{"formula": "PdPt5B4", "sg": "C2", "xc": "GGA-PBEsol", "heat of formation [eV per atom]": -0.24}
{"formula": "Sn₃Au₂Ag₂Pd₅", "sg": "Imm2", "xc": "HSE", "remark": "doubtful: it includes the strain energy of another functional's geometry", "heat of formation [eV per atom]": -0.41}
{"formula": "Sn₃Pb₄S₇", "sg": "R3m", "xc": "r²SCAN", "heat of formation [eV per atom]": -0.55}
{"formula": "SnV₇", "sg": "I4/mmm", "xc": "r²SCAN+SOC", "remark": "doubtful: it includes the strain energy of another functional's geometry", "heat of formation [eV per atom]": -0.05}
{"formula": "Lu₂Si₂O₇", "sg": "P2₁/c", "xc": "r²SCAN", "heat of formation [eV per atom]": -3.49}
{"formula": "AlGa₂Hf₂", "sg": "Fdd2", "xc": "r²SCAN+SOC", "remark": "doubtful: it includes the strain energy of another functional's geometry", "heat of formation [eV per atom]": -0.57}
{"formula": "CdMg₅Se₆", "sg": "C2/m", "xc": "GGA-PBEsol", "heat of formation [eV per atom]": -1.12}
{"formula": "Pt₂I₃Br₂Cl", "sg": "P1", "xc": "PET-OMat-S+D3(BJ) (machine-learned potential)", "heat of formation [eV per atom]": -0.48}